When CdIBr (Pmmn) is calculated with hybrid DFT (HSE06), the calculated smallest direct gap is 2.99 eV.

When PtK2Se2 (No. 71) is calculated with hybrid DFT (HSE06), the calculated smallest direct gap is 2.60 eV.

When BiCaNa (No. 62) is calculated with hybrid DFT (HSE06), the calculated smallest direct gap is 0.81 eV.

We ran hybrid DFT (HSE06) on K2GeO3 (No. 36) and found that its calculated smallest direct gap is 5.03 eV.

When PbSi3O8 (No. 71) is calculated with PBE0, the calculated smallest direct gap is 4.85 eV, the calculated band gap including spin-orbit coupling is 4.88 eV and the crystallographic density D_x is 6.31 g/cm^3.

We ran hybrid DFT (HSE06) on GaTeI (No. 164) and found that its calculated smallest direct gap is 1.60 eV.

We ran hybrid DFT (HSE06) on RbTaOCl4 (C2) and found that its calculated smallest direct gap is 4.35 eV and its calculated band gap including spin-orbit coupling is 4.19 eV.

When LuLiO2 (No. 166) is calculated with hybrid DFT (HSE06), the calculated smallest direct gap is 6.31 eV, the crystallographic density D_x is 7.66 g/cm^3 and the formation energy with respect to competing phases is 89 meV/atom.